{"formula": "orthorhombic CuPtLa₂Mg₄", "sg": "Amm2", "case": "Zn atom occupying a Cu lattice site, on 1 of 4 sublattice sites", "xc": "r²SCAN", "mean density of states in a window of roughly ±0.4 eV centred on EF [states/eV per atom]": 0.567}
{"formula": "orthorhombic AgPdPtMg", "sg": "Pmmm", "xc": "HSE06", "mean density of states in a window of roughly ±0.4 eV centred on EF [states/eV per atom]": 0.273}
{"formula": "tetragonal AuNb₃", "sg": "P4/mmm", "xc": "HSEsol", "mean density of states in a window of roughly ±0.4 eV centred on EF [states/eV per atom]": 0.744}
{"formula": "tetragonal GaAg₂GeTe₄", "sg": "I4̄", "case": "neutral vacancy on the Ga sublattice, 32-atom supercell", "xc": "SG4", "mean density of states in a window of roughly ±0.4 eV centred on EF [states/eV per atom]": 0.277}